According to hybrid DFT (HSE06), MgScZr [I4mm, tetragonal] has a formation energy of -0.1 eV/atom.

At the LAK level, SiCoGe [Pnma, orthorhombic] (remark: doubtful: it includes the strain energy of another functional's geometry) shows a formation energy of 0.3 eV/atom.

At the LDA+SOC level, Cu7Ag [Fm-3m, cubic] shows a formation energy of 0.1 eV/atom.

According to rVV10, C6H16O14 [P-1, triclinic] (at 1 GPa) has a computed energy gap of 4.8 eV.

At the hybrid DFT (HSE06) level, Hg7O3Cl2 [Pbcm] (remark: without LO-TO splitting) shows a maximum zone-center phonon frequency (no LO-TO splitting) of 576 1/cm.

At the DFT (PBEsol) level, AgPS2 [P4mm, tetragonal] shows a computed energy gap of 0.0 eV.

At the PET-OMat-S (machine-learned potential) level, YSc2Al2N5 [C2/m, monoclinic] (+0.5% biaxial strain in the (001) plane) shows a volume per atom of 11 Å3/atom.

According to WC, CuIrCoSn [F-43m] has a DOS near EF (about ±0.2 eV) of 0.601 states/eV per atom and a mean Fermi velocity ⟨vF⟩ of 3.692 10⁵ m/s.